Calculated properties

Formula; Case; Theory; Remark; Average binding energy per N with μ_N = E(NH3, g) − (3/2) E(H2, g), negative if exothermic [eV]
layer of N atoms adsorbed on stepped Rh(211); N at a coverage of 5.6 × 10¹⁸ atoms m⁻²; rev-vdW-DF2; "this method missed its lab check on pure metals; metastable, as a structure with two adatoms bonded lies lower"; 0.45
atomic N adlayer on the Co/Si-terminated CoSi(100) surface; N at a coverage of 10.3 × 10¹⁸ atoms m⁻²; BEEF-vdW on rescaled rev-vdW-DF2 geometries; "the same calculation in rev-vdW-DF2 missed its lab check on pure metals; the clean slab may be magnetic; metastable, as a structure with another adatom moved lies over 1 eV lower"; 1.23